MoPt$_3$ (P6$_3$/mmc)
functional: r2SCAN-L
remark: doubtful: it includes the strain energy of another functional's geometry
formation enthalpy: -0.2 eV atom⁻¹

MgAl$_2$GeN$_4$ (I$\bar{4}$2m)
functional: PET-OMat-S (machine-learned potential)
formation enthalpy: -1.0 eV atom⁻¹

NaLiHgF$_6$ (P312)
functional: TPSS
remark: doubtful: it includes the strain energy of another functional's geometry
formation enthalpy: -1.7 eV atom⁻¹

GaAlB$_2$As$_4$ (Pm)
functional: SCAN
remark: doubtful: it includes the strain energy of another functional's geometry
formation enthalpy: -0.1 eV atom⁻¹

Pd5SnP (P4/mmm)
functional: optB88-vdW
formation enthalpy: -0.5 eV atom⁻¹

Na$_2$GeBrCl$_3$ (Amm2)
functional: PET-OMat-S (machine-learned potential)
formation enthalpy: -1.5 eV atom⁻¹

BaAu$_2$ZnGa (I$\bar{4}$m2)
functional: vdW-DF-cx
formation enthalpy: -0.5 eV atom⁻¹

silver gallium ditelluride (P$\bar{4}$m2)
functional: r2SCAN
formation enthalpy: -0.3 eV atom⁻¹
measured: AgGaTe2 (I-42d): formation enthalpy = -119.6 kJ/mol (298 K, EMF)

Ta$_6$GeSi$_2$ (P$\bar{6}$2m)
functional: r2SCAN
formation enthalpy: -0.4 eV atom⁻¹

AlB$_3$N$_3$Sb (Cm)
functional: r2SCAN
remark: doubtful
formation enthalpy: -0.5 eV atom⁻¹

Ca$_2$AuMg (P4/mmm)
functional: MACE-MPA-0 (machine-learned potential)
formation enthalpy: -0.4 eV atom⁻¹

Cu$_2$CdSiS$_2$Te$_2$ (C2)
functional: PBEsol
formation enthalpy: -0.3 eV atom⁻¹